DFT results

Crystal; Symmetry; System; Functional; Cell length a [Å]; Cell parameter along the b axis [Å]; Cell parameter along the c axis [Å]; ρ [g cm⁻³]; Mean nearest-neighbour distance [Å]; Shortest Al–neighbor distance in the first coordination shell [Å]
Al3P2As; Imm2, orthorhombic; +1.6% biaxial strain in the (001) plane; DFT-r2SCAN; 3.981; 11.94; 5.449; 2.794; 2.394; 2.382